Simulation summary

1. cubic Ti6Tl2O in Fm-3m: HSE06 hybrid DFT ΔEf -0.64 eV per atom
2. orthorhombic YHfPt6 in Amm2: DFT (PBEsol) ΔEf -1.07 eV per atom
3. orthorhombic Ti4MoGeSi2 in Imm2: DFT (PBEsol) ΔEf -0.50 eV per atom
4. rhombohedral CsSbSeTe in R3m: r2SCAN meta-GGA ΔEf -0.69 eV per atom